DFT results

Formula  Symmetry  Case  Functional  Result
AgNaNi₂O₈V₂ (001) surface  #2  slab: large  the study of adsorption in HSE06 (starting from r²SCAN+rVV10's structures)  energy of adsorption of CO from the Heyd–Scuseria–Ernzerhof (HSE06) functional -0.77 eV
As₄Cs₄NiPt (010) surface  #38  -  the study of adsorption in HSE06 (starting from r²SCAN's structures)  energy of adsorption of CO from the Heyd–Scuseria–Ernzerhof (HSE06) functional -0.55 eV
Al₃Pt (021) surface  #63  -  the study of adsorption in HSE06 (starting from r²SCAN's structures)  energy of adsorption of CO from the Heyd–Scuseria–Ernzerhof (HSE06) functional -0.49 eV
Ag2MoO4  Pnma  (010) surface, slab: large  the study of adsorption in HSE06 (starting from r²SCAN+rVV10's structures)  energy of adsorption of CO from the Heyd–Scuseria–Ernzerhof (HSE06) functional -0.76 eV; energy of adsorption of H₂O from the Heyd–Scuseria–Ernzerhof (HSE06) functional -0.52 eV; HSE06 adsorption energy difference (CO minus H₂O) -0.24 eV
CuFeS₂ (010) surface  #26  slab: large  the study of adsorption in HSE06 (starting from r²SCAN's structures)  energy of adsorption of CO from the Heyd–Scuseria–Ernzerhof (HSE06) functional -0.49 eV
chalcopyrite As₂SiZn (110) surface  #122  -  the study of adsorption in HSE06 (starting from r²SCAN's structures)  energy of adsorption of CO from the Heyd–Scuseria–Ernzerhof (HSE06) functional -0.36 eV
Ac2MgHfTe6  P21/c  (010) surface  the study of adsorption in HSE06 (starting from r²SCAN+rVV10's structures)  energy of adsorption of CO from the Heyd–Scuseria–Ernzerhof (HSE06) functional -0.25 eV
AgCu₂TaTe₄ (001) surface  #111  slab: large  the study of adsorption in HSE06 (starting from r²SCAN's structures)  energy of adsorption of CO from the Heyd–Scuseria–Ernzerhof (HSE06) functional -0.73 eV
Ba₄In₄KLaO₁₂ (010) surface  #65  slab: large  the study of adsorption in HSE06 (starting from r²SCAN's structures)  energy of adsorption of CO from the Heyd–Scuseria–Ernzerhof (HSE06) functional -0.63 eV
Ag₂InS₄Sc (110) surface  #10  slab: large  the study of adsorption in HSE06 (starting from r²SCAN+rVV10's structures)  energy of adsorption of CO from the Heyd–Scuseria–Ernzerhof (HSE06) functional -0.36 eV
BrPPd₂ (001) surface  #115  slab: large  the study of adsorption in HSE06 (starting from r²SCAN's structures)  energy of adsorption of CO from the Heyd–Scuseria–Ernzerhof (HSE06) functional -0.73 eV
Be₆Br₁₂IK (43̄1̄1) surface  #148  -  the study of adsorption in HSE06 (starting from r²SCAN+rVV10's structures)  energy of adsorption of CO from the Heyd–Scuseria–Ernzerhof (HSE06) functional -0.65 eV